With r2SCAN shifted to the HSE06 gap, we obtain for YAgF4 in I41md a refractive index perpendicular to the c axis at 589 nm of 1.51 and a refractive index nc at 589 nm of 1.54. Calculations on C7H3NO4Pb in P21/c with r2SCAN+rVV10 shifted to the HSE06 gap yield a refractive index at 589 nm at 40° to the c axis of 1.77, a refractive index nb at 589 nm of 1.97 and a n (λ = 589 nm, E at 15° to a) of 2.03.